reaction Ni(CH2CHCH2)2* → Ni(CH2CHCH2)* + CH2CHCH2* on Ni-terminated δ-Ni2Si(100) (axes b < a < c) precovered with 2.9 CH2CHCH2 per nm², slab cell with a surface area of 1.05 nm²
functional: RPBE//rev-vdW-DF2
remark: the saddle has no imaginary mode on a rigid slab
TS energy vs. gas-phase reactant: 2.32 eV
change in transition-state energy from the clean surface, with both energies relative to the gas: 3.37 eV

initially bare Ge(100), with buckled dimers (p(2×2)), then modified (added HF: 3.1 per nm²), recoil ejection of GeF from the surface, kick along the outward normal to the group GeF as a whole, which has 3 Ge-Ge bonds to the surface and whose Ge lies 1.66 Å below the highest atom, 1.28 nm² cell at 0 K, one trajectory after a recoil of 6.811 eV
functional: r²SCAN molecular dynamics
kinetic energy of GeF along the surface normal at t = 143.8 fs: 1.19 eV
kinetic energy of GeF along the surface normal at t = 178.3 fs: 0.93 eV
kinetic energy of GeF along the surface normal at t = 215.8 fs: 0.77 eV